DFT results

Compound, Space group, Functional, Formation energy per atom [eV/atom]
orthorhombic ZrCuNaSe₃, "Pnma, No. 62", r²SCAN, -1.25